- H₄NaO₈PS (P2₁, #4), hole carriers: r2SCAN + SOC (remark: The holes are so heavy that they may hop rather than move in bands, which the calculation assumes) Seebeck coefficient at 300 K (doping 1e+18 per cm³) 805 μV/K, Seebeck coefficient at 300 K (doping 1e+19 per cm³) 606 μV/K, Seebeck coefficient at 300 K (doping 1e+20 per cm³) 408 μV/K, Seebeck coefficient at 300 K (doping 1e+21 per cm³) 209 μV/K
- CsAg3Se2 (C2/m), holes: HSE06 + SOC Seebeck coefficient at 300 K (doping 1e+18 per cm³) 544 μV/K, Seebeck coefficient at 300 K (doping 1e+19 per cm³) 347 μV/K, Seebeck coefficient at 300 K (doping 1e+20 per cm³) 158 μV/K, Seebeck coefficient at 300 K (doping 1e+21 per cm³) 38 μV/K